| formula | system | theory | remark | net Bader charge of the reacting Si atom at the TS [e] | net Bader charge of the reacting O atom at the TS [e] | net Bader charge of the reacting Mo atom at the TS [e] | net Bader charge of the reacting Cl atom at the TS [e] |
|---|---|---|---|---|---|---|---|
| amorphous SiO₂ film surface with an areal OH density of 4.1/nm² | reaction [C2F3O2]* + MoO2Cl2 → Cl* + [C2F3O2]MoO2Cl at a full inhibitor layer of CF3COOH (bound by CF3COOH + OH* → C2O2F3* + H2O; 3.4 per nm²), 1.45 nm² cell | r²SCAN+rVV10 | one patch of a glass that a learned potential made; the slab has a lower form | 3.26 | -1.25 | 2.54 | -0.66 |